## bare Ru(0001), reaction AlH3(NMe3) → AlH2(NMe3)* + H* (AlH3(NMe3) = trihydrido(trimethylamine)aluminium) at a full inhibitor layer of aniline (bound by aniline → C6H6N* + ½ H2; 1.9 per nm²), less one molecule per cell,, 1.57 nm² cell
rev-vdW-DF2//r2SCAN+rVV10 results
remark: not checked against measurements
transition-state energy (relative to the separated reactants): -3.62 eV
activation barrier (from the adsorbed state): 0.10 eV
shift of the transition-state energy by the inhibitor (inhibited less uninhibited surface, each at its best site): 0.37 eV
reaction energy (from the separated reactants to the adsorbed products): -3.69 eV

## amorphous Al₂O₃ with 7.2×10¹⁴ OH/cm², reaction [CH3S]* + MoO2Cl2 → Cl* + [CH3S]MoO2Cl at a full inhibitor layer of methanethiol (bound by MeSH + OH* → CH3S* + H2O; 4.5 per nm²), less one molecule per cell,, 1.11 nm² surface unit cell
r2SCAN+rVV10 results
remark: not checked against measurements; one patch of a glass that a learned potential made; the slab has a lower form
transition-state energy (relative to the separated reactants): -0.39 eV
activation barrier (from the adsorbed state): 0.98 eV
reaction energy (from the separated reactants to the adsorbed products): -1.14 eV
reaction energy (from the separated reactants to the separated products): -0.33 eV